Computed values

Within DFT-PBEsol, the (001) face of BaPdSr2 (No. 63) (5.2 Å thick layer) is found to have a work function of 2.41 eV.

Within DFT (LDA), the (010) surface of Ca6AgGa5 (Cmmm) (15.3 Å film) (remark: doubtful: the cells may differ in a second way, such as a distortion that only some of them made, so their differences needn't come from the stated change) is found to have a work function of 3.27 eV.